Calculated properties

Crystal; Space group; Method; net magnetization [μB/atom]
Al4RhSr; Pmma, orthorhombic; r2SCAN; 0.00